DFT results

When holes in the valence band of RuB2 (ruthenium diboride) in Pmmn, orthorhombic is calculated with HSE06 with spin–orbit coupling, the Seebeck coefficient at 600 K (doping 1e+18 per cm³) is 2 μV/K, the Seebeck coefficient at 600 K (doping 1e+19 per cm³) is 2 μV/K, the Seebeck coefficient at 600 K (doping 1e+20 per cm³) is 2 μV/K and the Seebeck coefficient at 600 K (doping 1e+21 per cm³) is 2 μV/K.
We ran HSE06 with spin–orbit coupling on holes in the valence band of Hf2SeS3 in P-3m1, trigonal and found that its Seebeck coefficient at 600 K (doping 1e+18 per cm³) is 645 μV/K, its Seebeck coefficient at 600 K (doping 1e+19 per cm³) is 447 μV/K, its Seebeck coefficient at 600 K (doping 1e+20 per cm³) is 253 μV/K and its Seebeck coefficient at 600 K (doping 1e+21 per cm³) is 84 μV/K.